DFT results

Li2AlBS4 [I-4]
functional: a calculation of effective masses (r²SCAN on HSE06's structure, without spin-orbit coupling)
electron effective mass for density of states calculations: 0.44 mₑ
valence-band DOS effective mass: 1.27 mₑ
direction-averaged hole mass: 1.14 mₑ
smallest vertical gap to the next band up among states near the conduction band edge: 1.72 eV
m*_e along the lightest axis: 0.40 mₑ
heaviest principal electron mass: 0.47 mₑ

monoclinic Ta₂Ti₂₂O₄₉ [Pm]
functional: r²SCAN+U
bulk elastic modulus: 197 GPa

3R-NbS2 [R3m]
functional: vdW-DF-cx
formation enthalpy: -1.14 eV/atom
experiment: NbS2 (phase not stated): formation enthalpy -356 kJ/mol (298.15 K)

CsNaSiAs2 [C2/m]
functional: HSE06 hybrid DFT
calculated smallest direct band-gap energy E_g,dir: 1.94 eV
calculated SOC-corrected band gap: 1.59 eV

K2Nb5O9 [P4/mmm]
functional: r2SCAN meta-GGA
density ρ: 5.52 g/cm^3
formation energy with respect to competing phases: 12 meV atom⁻¹
cohesive energy E_c: 6.28 eV/atom
D(E_F): 0.23 per eV per atom

monoclinic Ta₁₆AuZn₇O₄₈ [C2/m]
functional: r²SCANh
formation enthalpy: -2.74 eV/atom

Tm2Pt2O7 [Fd-3m]
functional: HSE06 hybrid DFT
remark: 4f levels left out
calculated smallest direct band-gap energy E_g,dir: 3.84 eV
calculated SOC-corrected band gap: 3.25 eV

Ti2Co [I4/mmm]
functional: r2SCAN meta-GGA
density ρ: 5.93 g/cm^3
formation energy with respect to competing phases: 14 meV atom⁻¹
cohesive energy E_c: 4.96 eV/atom
D(E_F): 0.77 per eV per atom

trigonal CaLi₄Si₂S₂ [P3̄m1]
functional: r2SCAN meta-GGA
rigidity modulus: 41 GPa
Young's modulus E: 97 GPa

Sr5Ge2 [C2/c]
functional: r2SCAN meta-GGA
rigidity modulus: 14 GPa
Young's modulus E: 35 GPa

Ba3ZnSi2 [P21/c], (10-2) surface
functional: the study of adsorption in HSE06 (starting from r²SCAN's structures)
hybrid-DFT (HSE06) adsorption energy for *O: -1.45 eV
hybrid-DFT (HSE06) adsorption energy for *S: -2.33 eV
HSE06 adsorption energy difference ΔE_O* − ΔE_S*: 0.88 eV

(0 0 1) tetragonal HfSrN₂ surface [P4/nmm]
functional: r2SCAN meta-GGA
r2SCAN molecular adsorption energy of CH₄: -0.14 eV

tetragonal Al₁₆Re₁₆Si₁₅As [P4mm]
functional: r2SCAN meta-GGA
rigidity modulus: 172 GPa
Young's modulus E: 409 GPa

TlZr2AsS2 [P-3m1]
functional: r2SCAN meta-GGA
net magnetic moment μ: 0.00 Bohr magnetons per atom

(0 0 1) monoclinic Tl₂Ag₅In₅S₁₂O₄₈ surface [P2/m]
functional: r2SCAN meta-GGA
surface energy per unit area: 0.31 J/m2

orthorhombic CoGe₂ [Cmce], P in dilute solid solution
functional: r2SCAN meta-GGA
enthalpy of dissolution per P atom: -0.45 eV
P solution enthalpy at saturation: 0.63 eV
P solute misfit volume ΔV: -3.1 Å3
heat of solution at saturation minus that from the element: 1.08 eV